Calculated properties

| Formula | Symmetry | System | Functional | Remark | Net moment [μB per atom] |
|---|---|---|---|---|---|
| As2CoLaNi | I-4m2 | -3% uniaxial strain along [001], other dimensions held | DFT-r2SCAN | doubtful: it relaxed to a cell whose proportions differ from the given one's by over 8% | 0.37 |